First-principles data

r2SCAN meta-GGA gives cubic CoAl (#221) ([001] shear on (110) at fixed hydrostatic p = 4 GPa, other σ$_{ij}$ relaxed, σ and ε taken with respect to the unsheared state at p) (remark: run without spin, though a magnetic state lies lower at the highest stress) a shear-induced dilatation at 1.4% shear strain of 0.0 %, a shear-induced dilatation at 3.5% shear strain of 0.1 %, a shear-induced dilatation at 7% shear strain of 0.4 %, a shear-induced dilatation at 10.5% shear strain of 0.8 %, a shear-induced dilatation at 14% shear strain of 1.4 % and a shear-induced dilatation at 17.5% shear strain of 2.2 %.

LDA on r2SCAN+rVV10 geometries predicts that a shorted capacitor of tetragonal (P4mm) KNbO3 (001) between Fe(001) electrodes (17 cation planes thick, ending in KO, bcc Fe strained to fit the film, abrupt single-domain model) (remark: the same calculation in r2SCAN+rVV10 missed its lab check; sensitive to the k-mesh; carriers spilled into the film in r2SCAN+rVV10, so barriers and fields reflect a pinned band edge, not the interface; includes any change in the interface's bonding) has an n-type SBH difference between polarization states (away from minus toward the electrode) of 0.65 eV.

r2SCAN meta-GGA predicts that O on N's site next to O on N's site in h-BN (P63/mmc) (at the measured lattice, charge 0, atom: B with 1 O at 1.36 Å, 1 N at 1.51 Å and 1 B at 1.70 Å, 1.4 Å from the defect) has a ground-state partial charge on boron from Bader analysis of 1.54 e and a change in B Bader charge relative to the perfect crystal of -0.68 e.

ωB97M-V/SMD//B3LYP-D4 gives B-O cleavage by aqueous OH⁻ etchant in a B(OH)$_2$-OSi(OH)$_3$ cluster model of BSG (borosilicate glass) (1 extra explicit H2O, 1 M etchant, associative mechanism) (remark: this method missed its lab check; with so few waters the separated reactants lie too high, so the etchant seems too reactive) an E$_{el}$(reactant complex) − E$_{el}$(separated reactants) of -104.6 kJ/mol, an E$_{elec}$ rel. to isolated reactants (TS1, B-O formation, 2 × H transfer) of -57.4 kJ/mol, an adduct-intermediate electronic energy measured from the reactants at infinite separation of -118.5 kJ/mol, a ΔE(TS2, B–O cleavage) relative to separated reactants of -66.4 kJ/mol and an electronic energy change from the isolated reactants to the product complex of -115.7 kJ/mol.

r2SCAN+rVV10 gives the reaction Zn-O + H2 → Zn-H + H-O of one molecule with one Zn-O bond in ZnSnO$_3$ in non-crystalline form (lowest-lying among such bonds considered) (remark: this method missed its lab check on reaction energies; a learned potential made the glass; the search is unsure in glasses with a metal; reducing the cations instead may be far more favourable) an E(product) − E(empty glass) − E(free molecule) of 0.21 eV.

HSE06 hybrid DFT gives an O vacancy near the Al$_2$O$_3$/In-terminated InP(001) interface (0.7 Å into the amorphous Al2O3 from interface 2, the lower cation-terminated (001) face of InP against Al2O3, at a site bonded to 2 Al + 1 In) (remark: one site in one model; a metastable level; a lower structure may be missing; this method missed its lab check; includes rebonding) a mass-weighted distortion ΔQ (+2/+1) of 11.5 amu^½ Å.

harmonic transition-state theory on r2SCAN+rVV10//rev-vdW-DF2 gives the reaction Al(N(CH3)2)(EtCp)* → Al(EtCp)* + N(CH3)2* on Al/Ru-terminated RuAl(110) (remark: the same calculation in rev-vdW-DF2 missed its lab check on barriers; an adsorbate's ring lies on the surface, and has nearly left its metal; the slab's lower magnetic state isn't used) a log10 k$_f$(200 °C) in s⁻¹ of 4.7, a log10 k$_f$(300 °C) in s⁻¹ of 6.3 and a log10 k$_f$(400 °C) in s⁻¹ of 7.4.

ωB97M-V//ωB97X-D3(BJ) gives the gas-phase dissociative ionization e⁻ + AlMe2(hmds) → AlMe(hmds)⁺ (rearranged) + CH3 + 2 e⁻ (hmds: bis(trimethylsilyl)amido) (remark: not checked against measurements) a 0 K thermochemical threshold energy of 8.92 eV.

ωB97M-V//ωB97X-D3(BJ) gives the gas-phase ligand exchange MoH(O)2Br + AlH3 → MoH2(O)2 + AlH2Br an Eckart tunnelling factor κ at 100 °C for the highest TS of 1, an Eckart tunnelling factor κ at 200 °C for the highest TS of 1, an Eckart tunnelling factor κ at 300 °C for the highest TS of 1 and an Eckart tunnelling factor κ at 400 °C for the highest TS of 1.

optB86b-vdW gives a bilayer of WSiGeN4 (N-Ge-N-W-N-Si-N from the bottom) on WSi2N4 sliding from AbBcBbA BcCaCcB to AbBcBbA CaAbAaC stacking (anion positions in capital letters, lowest plane first, strained to remove the lattice mismatch) (remark: not checked against measurements; this method probably binds layers somewhat too strongly) an interlayer binding energy (in AbBcBbA BcCaCcB stacking) of 27.02 meV/Å², a sliding barrier (out of AbBcBbA BcCaCcB stacking) of 14.91 meV per unit cell, a sliding barrier per area (out of AbBcBbA BcCaCcB stacking) of 2.003 meV/Å² and a sliding barrier (out of AbBcBbA CaAbAaC stacking) of 10.02 meV per unit cell.

HISS gives the vacancy–B complex (V$_{\mathrm{N}}$–B$_{\mathrm{Ga}}$) in α-GaN (total spin moment of 0 μB in the +3 charge state and 1 μB in the +2 charge state) (remark: one charge is never the lowest (negative U)) a total mass-weighted distortion ΔQ (+3/+2) of 4.08 amu^½ Å and a max. atomic displacement, +3/+2 of 0.27 Å.

r2SCAN+rVV10 on rescaled r2SCAN geometries gives Br trapped at a vacancy of C in WC (P-6m2) (Br next to 6 W and 8 C, including the vacancy's formation, Br taken from HBr with release of H2, removed C referred to the pure element) (remark: not checked against measurements) a heat of solution without zero-point correction of 6.16 eV and a heat of solution with the ZPE correction calculated in r2SCAN of 6.19 eV.